With optB88-vdW//rev-vdW-DF2, we obtain for CCH₂CH₂CO* dissociation to CCHCH₂CO* + H* at the (0001) surface of ruthenium (remark: the same calculation in rev-vdW-DF2 missed its lab check) a reaction barrier measured from the adsorbed reactant of 0.60 eV. With optB88-vdW//rev-vdW-DF2, we obtain for the reaction MoO(acac)2* → Mo(acac)2* + O* on Mo(110) (acac: acetylacetonate) (remark: the same calculation in rev-vdW-DF2 missed its lab check) a reaction barrier measured from the adsorbed reactant of 0.88 eV. Calculations on the surface step SiHOC(CH₃)(CHC(CH₃)(O))* → SiOC(CH₃)(CHC(CH₃)(O))* + H* on the Rh(111) surface with RPBE//rev-vdW-DF2 yield a reaction barrier measured from the adsorbed reactant of 0.17 eV.